{"formula": "L11 NiCu", "sg": "R-3m", "case": "(11-20) surface, 8.8 Å film", "xc": "DFT-PBE", "electronic DOS in a window of about ±0.2 eV centered on the Fermi energy [states/eV per atom]": 1.076, "spin polarization P close to the Fermi level [%]": -53.12, "highest spin moment of any atom [μB]": 0.448}
{"formula": "CrB-type calcium monosilicide", "xc": "PW91", "electronic DOS in a window of about ±0.2 eV centered on the Fermi energy [states/eV per atom]": 0.449}
{"formula": "4H-niobium diselenide", "sg": "#187", "case": "isolated sheet, 1 layer", "xc": "DFT-r2SCAN", "electronic DOS in a window of about ±0.2 eV centered on the Fermi energy [states/eV per atom]": 0.865}
{"formula": "TaNb", "case": "(010) film, about 14 Å thick ({110} on the underlying cubic axes), with Hf for the outermost Nb", "xc": "SCAN", "electronic DOS in a window of about ±0.2 eV centered on the Fermi energy [states/eV per atom]": 1.369}
{"formula": "ScSb", "case": "(001) film, about 12 Å thick, with Y for the outermost Sc", "xc": "DFT-PBE", "electronic DOS in a window of about ±0.2 eV centered on the Fermi energy [states/eV per atom]": 0.203}
{"formula": "tetragonal NiCoFe", "sg": "#107", "case": "(100) face, 6.1 Å film", "xc": "DFT-PBEsol", "electronic DOS in a window of about ±0.2 eV centered on the Fermi energy [states/eV per atom]": 1.010, "spin polarization P close to the Fermi level [%]": -66.31, "highest spin moment of any atom [μB]": 2.810}
{"formula": "orthorhombic Sn4Pt", "sg": "#68", "case": "(001) face, 12.8 Å film", "xc": "DFT-r2SCAN", "electronic DOS in a window of about ±0.2 eV centered on the Fermi energy [states/eV per atom]": 0.428}
{"formula": "TiZrN2", "sg": "P4/mmm", "case": "(110) surface, 4.4 Å film", "xc": "DFT-PBEsol", "electronic DOS in a window of about ±0.2 eV centered on the Fermi energy [states/eV per atom]": 0.524}
{"formula": "tetragonal Fe2SSe", "sg": "#99", "case": "isolated sheet, 3 layers", "xc": "DFT (LDA)", "remark": "doubtful", "electronic DOS in a window of about ±0.2 eV centered on the Fermi energy [states/eV per atom]": 0.629}
{"formula": "CoNiSi4", "sg": "R-3m", "xc": "DFT-PBEsol", "electronic DOS in a window of about ±0.2 eV centered on the Fermi energy [states/eV per atom]": 0.179}
{"formula": "ZrTiSi2", "sg": "Pmc21", "case": "(010) surface, 5.1 Å film", "xc": "DFT (LDA)", "electronic DOS in a window of about ±0.2 eV centered on the Fermi energy [states/eV per atom]": 1.171}
{"formula": "Pt2GeSi", "case": "(100)-cut slab, about 7 Å thick (on the ordered crystal's own axes), with Sn for the outermost Ge", "xc": "RPBE", "electronic DOS in a window of about ±0.2 eV centered on the Fermi energy [states/eV per atom]": 0.397}